Ir2FeIn in #225 by SOGGA -> cell volume per atom 14.8 Å³/atom